Computed values

At the PBEsol (partly with r2SCAN force constants) + T-matrix and Boltzmann transport level, a Cl substitutional on C in 4H-silicon carbide (4H structure, h site of the C sublattice, defect charge -1, 1 × 10^20 defects per cm³, scattering by free carriers omitted) (remark: the same calculation in r2SCAN missed its lab check on dopants that give free carriers; the defect's scattering is probably a little low; from a small supercell, whose images affect the defect strongly) shows a lattice thermal conductivity at 300 K (perpendicular to c) of 195 W/(m K) and a lattice thermal conductivity at 300 K (along c) of 173 W/(m K).